First-principles data

Cu$_2$As$_2$O$_7$ (C2/m)
functional: r2SCAN+U
occupation n_2p per O atom: 5.0
O 2p-band center vs. VBM (occupied states): -2.72 eV

C$_{17}$H$_{11}$IN$_6$ (Cc)
functional: r2SCAN+rVV10
nearest-neighbour bond length d(C–H): 1.08 angstrom
nearest-neighbour bond length d(C–N): 1.16 angstrom
nearest-neighbour bond length d(H–I): 2.98 angstrom

Ca2AgScSe4 (P2/m)
functional: r2SCAN with spin–orbit coupling
spin splitting of the valence band: 0.00 meV
α (VB spin splitting): 0.00 eV Å
spin splitting Δ$_{CB}$: 0.00 meV
conduction band spin splitting parameter α$_c$: 0.00 eV Å

Mg$_2$Ir$_3$P (R$\bar{3}$m)
functional: r²SCAN
Fermi-level density of states: 0.39 per eV per atom

MgZr$_6$Zn (P4/mmm)
functional: r²SCAN
lightness in the CIE L*a*b* color space: 80
CIELAB red-green coordinate a*: 2
b*: 6
C* value in CIELAB color space: 6

Rh$_2$CrSi (I4/mmm)
functional: r²SCAN
reflectivity (450 nm): 60 %
reflectivity (550 nm): 63 %
reflectivity (633 nm): 59 %
reflectivity (650 nm): 59 %

Sc$_4$PdZn$_2$In (R$\bar{3}$m)
functional: r²SCAN
unscreened intraband plasma energy: 3.79 eV
lowest volume plasmon energy E$_p$: 12.82 eV
opaque-surface solar absorptance α$_{sol}$: 47 %
daylight transmittance of a 10 nm film: 34 %
width of the hyperbolic region: 0.00 eV
mean imaginary part of the interband dielectric function from 800 to 2500 nm: 21

MnPS3 (R-3)
functional: r2SCAN+rVV10
ratio of bulk modulus to shear modulus: 1.65
longitudinal sound velocity: 4.43 km/s
shear-wave speed c$_s$: 2.56 km/s
average acoustic velocity: 2.85 km/s
Debye characteristic temperature: 311 K
minimal lattice thermal conductivity (k$_{min}$): 0.71 W/(m K)